In experiments on Fe (Im-3m), the saturation moment per atom is 2.2 μB (bcc, 0 K). When bcc Fe (space group Im-3m) is calculated with GGA-PBEsol, the net spin moment is 2.2 μB/atom.